First-principles data

Formula & Space group & Functional & Result \\
\hline
hexagonal GdMgGa & P$\bar{6}$2m & r2SCAN & resistivity times mean free path along worst axis 231 ×10⁻¹⁶ Ω m² \\
trigonal NaLiRhCl$_6$ & P$\bar{3}$1c & r2SCAN & resistivity times mean free path along worst axis 91.2 ×10⁻¹⁶ Ω m²; spin polarisation of current -100 % \\
rhombohedral Pt$_2$AuSi$_4$ & R$\bar{3}$m & r2SCAN & resistivity times mean free path along worst axis 30.5 ×10⁻¹⁶ Ω m² \\
monoclinic Ti$_4$Ir$_2$Pd$_3$ & C2/m & r2SCAN & resistivity times mean free path along worst axis 21.1 ×10⁻¹⁶ Ω m²; spin polarisation of current -13 % \\
rhombohedral Y$_8$SiAs$_4$S$_3$ & R$\bar{3}$m & r2SCAN & resistivity times mean free path along worst axis 27.2 ×10⁻¹⁶ Ω m² \\
LaSc2Pd3 & P4/mmm & r2SCAN & resistivity times mean free path along worst axis 16.5 ×10⁻¹⁶ Ω m² \\
LaFe2Ga2C & P4/mmm & r2SCAN & resistivity times mean free path along worst axis 36.1 ×10⁻¹⁶ Ω m² \\
ZrTiSnC & P-3m1 & r2SCAN & resistivity times mean free path along worst axis 57.5 ×10⁻¹⁶ Ω m² \\
orthorhombic Sc$_6$Rh$_2$Sn & Immm & r2SCAN & resistivity times mean free path along worst axis 42.9 ×10⁻¹⁶ Ω m² \\
orthorhombic CuSe (copper monoselenide) & Cmcm & r2SCAN & resistivity times mean free path along worst axis 132 ×10⁻¹⁶ Ω m² \\
V3CoRu2 & P4/mmm & r2SCAN & resistivity times mean free path along worst axis 21.5 ×10⁻¹⁶ Ω m²; spin polarisation of current 0.0 % \\
LiSn & P2/m & r2SCAN & resistivity times mean free path along worst axis 25.1 ×10⁻¹⁶ Ω m² \\
monoclinic Mg$_8$CuZn$_2$ & C2/m & r2SCAN & resistivity times mean free path along worst axis 13.4 ×10⁻¹⁶ Ω m² \\
trigonal CrPaAsO$_6$ & P$\bar{3}$1c & r2SCAN+U & resistivity times mean free path along worst axis 99.4 ×10⁻¹⁶ Ω m²; spin polarisation of current 2 % \\
orthorhombic Rh$_5$Ge$_2$As & Pbam & r2SCAN & resistivity times mean free path along worst axis 37.9 ×10⁻¹⁶ Ω m² \\
tetragonal Cu$_2$PdSi & I$\bar{4}$m2 & r2SCAN & resistivity times mean free path along worst axis 8.03 ×10⁻¹⁶ Ω m² \\
MgIn3Ga4 & C2/m & r2SCAN & resistivity times mean free path along worst axis 11.3 ×10⁻¹⁶ Ω m² \\
monoclinic MgPdAg & Cm & r2SCAN & resistivity times mean free path along worst axis 20.1 ×10⁻¹⁶ Ω m² \\
tetragonal TaMn$_2$Ga$_5$ & I4/mmm & r2SCAN & resistivity times mean free path along worst axis 21.7 ×10⁻¹⁶ Ω m²; spin polarisation of current 4 % \\
hexagonal Sc$_3$Ag$_4$Ge$_2$ & P$\bar{6}$2m & r2SCAN & resistivity times mean free path along worst axis 26.6 ×10⁻¹⁶ Ω m² \\
rhombohedral Y$_2$Fe$_7$ & R$\bar{3}$m & r2SCAN & resistivity times mean free path along worst axis 25.6 ×10⁻¹⁶ Ω m²; spin polarisation of current 65 % \\
orthorhombic La$_3$Rh$_4$Zn$_4$ & Immm & r2SCAN & resistivity times mean free path along worst axis 34.6 ×10⁻¹⁶ Ω m² \\
orthorhombic Hf$_4$PdN$_2$ & Cmcm & r2SCAN & resistivity times mean free path along worst axis 40.5 ×10⁻¹⁶ Ω m² \\
monoclinic Ca$_2$CrN$_2$ & C2/m & r2SCAN & resistivity times mean free path along worst axis 180 ×10⁻¹⁶ Ω m² \\
monoclinic Zr$_4$Mo$_2$Sn$_3$C$_3$ & C2/c & r2SCAN & resistivity times mean free path along worst axis 44.2 ×10⁻¹⁶ Ω m² \\
Ba2In2As3 & C2/m & r2SCAN+rVV10 & resistivity times mean free path along worst axis 641 ×10⁻¹⁶ Ω m² \\
tetragonal LaIn$_8$ & I4/mmm & r2SCAN & resistivity times mean free path along worst axis 14.8 ×10⁻¹⁶ Ω m² \\
orthorhombic TaNbIrPd & Pmmm & r2SCAN & resistivity times mean free path along worst axis 7.64 ×10⁻¹⁶ Ω m² \\
monoclinic La$_3$Pd$_4$Ga$_2$ & C2/m & r2SCAN & resistivity times mean free path along worst axis 30.7 ×10⁻¹⁶ Ω m² \\
rhombohedral Y$_8$P$_3$NTe$_4$ & R$\bar{3}$m & r2SCAN & resistivity times mean free path along worst axis 75.5 ×10⁻¹⁶ Ω m² \\
InGa4 & I4/mmm & r2SCAN & resistivity times mean free path along worst axis 16.9 ×10⁻¹⁶ Ω m² \\
LaPd2Cu & R-3m & r2SCAN & resistivity times mean free path along worst axis 22.3 ×10⁻¹⁶ Ω m² \\